Computed values

We ran r2SCAN+rVV10 on Ag<sub>5</sub>Au<sub>2</sub>Te<sub>4</sub> in C2/m and found that its minimum Ag–Te interatomic distance is 2.74 Å, its minimum Au–Te interatomic distance is 2.76 Å and its minimum Ag–Au interatomic distance is 2.86 Å.
We ran r²SCAN on ordered Ba<sub>0.5</sub>Ca<sub>0.5</sub>AgAu in P-3m1 and found that its minimum Ag–Au interatomic distance is 2.76 Å, its minimum Ca–Ag interatomic distance is 3.16 Å and its minimum Ba–Au interatomic distance is 3.58 Å.
We ran r²SCAN on Pd<sub>3</sub>Pt<sub>3</sub>In<sub>2</sub> in Pmmm and found that its minimum Pd–In interatomic distance is 2.81 Å, its distance between nearest platinum atoms is 2.81 Å and its minimum Pd–Pt interatomic distance is 2.82 Å.
When Cd(OH)Br in P6<sub>3</sub>mc is calculated with r2SCAN+rVV10, the minimum O–H interatomic distance is 0.97 Å, the minimum Cd–O interatomic distance is 2.29 Å and the minimum H–Br interatomic distance is 2.75 Å.
We ran r²SCAN on Sr4Pd2Ag in Cm and found that its minimum Pd–Ag interatomic distance is 2.89 Å, its distance between nearest palladium atoms is 2.92 Å, its minimum Sr–Pd interatomic distance is 3.06 Å and its minimum Sr–Ag interatomic distance is 3.21 Å.
When FeSb<sub>2</sub> in I4/mcm is calculated with r²SCAN, the distance between nearest iron atoms is 2.79 Å and the minimum Fe–Sb interatomic distance is 2.87 Å.
When KNi2S2 in I4/mmm is calculated with r²SCAN, the minimum Ni–S interatomic distance is 2.28 Å and the minimum K–S interatomic distance is 3.27 Å.
When Tl3MoO3F3 in R3 is calculated with r²SCAN, the minimum Mo–O interatomic distance is 1.76 Å, the minimum Mo–F interatomic distance is 2.11 Å and the minimum Tl–F interatomic distance is 2.66 Å.
When CaPdPtGe<sub>2</sub> in I-4m2 is calculated with r²SCAN, the minimum Pd–Ge interatomic distance is 2.50 Å, the minimum Pt–Ge interatomic distance is 2.50 Å and the minimum Ca–Ge interatomic distance is 3.30 Å.
When Rb<sub>2</sub>Zr(AsO<sub>4</sub>)<sub>2</sub> in P-3 is calculated with r²SCAN, the minimum As–O interatomic distance is 1.66 Å, the minimum Zr–O interatomic distance is 2.09 Å and the minimum Rb–O interatomic distance is 2.78 Å.
When Zn<sub>3</sub>Al<sub>4</sub>Cr<sub>2</sub>O<sub>12</sub> in C2/m is calculated with r2SCAN+U, the minimum Al–O interatomic distance is 1.90 Å, the minimum Zn–O interatomic distance is 1.95 Å and the minimum Cr–O interatomic distance is 1.98 Å.
When La<sub>2</sub>Pd<sub>2</sub>Au in P4/mbm is calculated with r²SCAN, the distance between nearest palladium atoms is 2.78 Å, the minimum La–Pd interatomic distance is 2.90 Å and the minimum Pd–Au interatomic distance is 3.07 Å.
When Fr<sub>2</sub>SeF<sub>6</sub> in P-3m1 is calculated with r²SCAN, the minimum Se–F interatomic distance is 1.95 Å and the minimum Fr–F interatomic distance is 3.24 Å.
We ran r²SCAN on NaMg<sub>4</sub>P<sub>3</sub> in R-3m and found that its minimum Mg–P interatomic distance is 2.48 Å and its minimum Na–P interatomic distance is 3.10 Å.
We ran r²SCAN on monoclinic K2NaLaF6 in P2_1/c and found that its minimum Na–F interatomic distance is 2.31 Å, its minimum La–F interatomic distance is 2.32 Å and its minimum K–F interatomic distance is 2.64 Å.
We ran r²SCAN on VRhPt<sub>2</sub> in Amm2 and found that its minimum Rh–Pt interatomic distance is 2.69 Å, its minimum V–Pt interatomic distance is 2.69 Å and its minimum V–Rh interatomic distance is 2.69 Å.